compound, symmetry, functional, result
Pb2YAgSe4, Cmmm, DFT (r2SCAN), average volume per atom 27.1 Å³ per atom
ordered Rb0.5K0.5AuTe, Pmma, r2SCAN+rVV10, D_calc 6.25 g/cm³; cohesive energy per atom 3.11 eV atom⁻¹